First-principles data

According to DFT (r2SCAN), Ra2MgWO6 (space group No. 225) has a volume per atom of 14.0 Å³/atom. At the DFT (r2SCAN) level, NbMnCo2Sb2 (space group No. 122) shows a largest atomic magnetic moment of 3.94 μB, a magnetisation μ0M of 0.45 T, a modulus of the electron spin polarization P(EF) of 100 % and a ferromagnetic stabilization energy relative to the lowest competing magnetic order of 59 meV per magnetic atom. At the DFT (r2SCAN) level, the (110) surface of Ba2MoO5 (space group No. 33) shows a surface energy per unit area of 0.48 J/m^2. At the rev-vdW-DF2 level, Ca4MgSn5F30 (space group No. 2) shows a formation energy per atom of -3.12 eV atom⁻¹.